{"compound": "amorphous indium-gallium oxide (2:1 In:Ga)", "system": "In atom (bonded to 5 O; 3.63 Å from the defect) at an O vacancy holding two H (charge +2; as one H on metal and a hydroxyl; the missing O was bonded to 1 In and 2 Ga; nearest metals Ga at 2.0 Å, Ga at 2.1 Å, In at 2.4 Å, In at 3.0 Å and Ga at 3.7 Å)", "method": "LAK on r2SCAN geometries", "remark": "such values missed their lab check, which had only other elements; a learned potential made the glass", "¹¹⁵In nuclear quadrupole coupling constant (C_Q) [MHz]": -164}